T1-pentamolybdenum trisilicide, isolated Pt impurity by r²SCAN (remark: it replaces Si) => solution enthalpy at the solid solubility limit 0.79 eV, volume difference relative to the pure host 4.3 Å³ per solute atom
orthorhombic BaSi2 (Pnma), (100) surface, ending in Ba over Si, Ba and 3 Si by r²SCAN => outward shift δz of outer Ba atoms with respect to mid-slab -0.27 Å
Bi2MgS4(100) surface (#12), Bi-terminated, with S beneath by r²SCAN => specific surface energy 0.50 J m-2
Sr2Pd3CuSn4(001) surface (#115), Sr-terminated, with Sn beneath and, on the other side, Pd-terminated, with 2 Sn beneath by r²SCAN => average surface energy 1.01 J m-2, mean tensile surface stress averaged over in-plane directions -0.2 N/m
Ba2CePtO6 (Fm-3m), (111) surface, ending in half a plane of Pt over BaO3, from the bulk band edges by r²SCAN => electron affinity (EA) 2.94 eV
SrMg2Ga2N4(010) surface (#8), SrMg2Ga2N4-terminated, with SrMg2Ga2N4 beneath, from the bulk band edges by HSE06 => ionization potential (IP) 4.91 eV
hafnium triselenide (#11), Cl_Se center, site 2e at 0.74 0.25 0.45 by r²SCAN+rVV10 with HSE06 band edges => (0/+) donor level above the valence band 0.90 eV, (0/+) donor level below the conduction band 0.04 eV
In4Sn3O12 (P1), (01-1) surface, ending in O over O and 3 O, from the bulk band edges by HSE06 => ionization potential (IP) 7.98 eV
BaHgSe2 (#26), Se_i center, in the growth that favours it most by r²SCAN+rVV10 with HSE06 band edges (remark: further charges may be stable) => formation energy (E_F = E_g/2) 0.96 eV
Ba2CaC6O6N6(01-12) surface (#148), terminated by O (out of BaO), with Ba (out of BaO) and C beneath by r²SCAN => outward shift δz of outer O atoms with respect to mid-slab 0.12 Å
Y(BH4)3 (Fm-3c), interstitial H by r²SCAN with HSE06 band edges (remark: further charges may be stable) => zero-phonon line (ZPL) for hole capture at q = -1 4.53 eV, d_FC (hole capture, initial charge state -1) 0.95 eV, average phonon energy for hole capture in charge state -1 148 meV, classical energy barrier for hole capture by multiphonon emission at charge -1 3.38 eV, PL peak position for radiative hole capture by the -1 charge state 3.58 eV, emission FWHM at 300 K for hole capture in charge state -1 0.88 eV
Sn(O0.869S0.131)2 (#136), random-alloy phase by r²SCAN => mixing enthalpy ΔH_mix 138.0 meV/atom, mixing enthalpy interaction parameter 1.819 eV per shared site, mass density 6.44 g/cm^3, (V − V_Vegard)/V_Vegard 0.0 %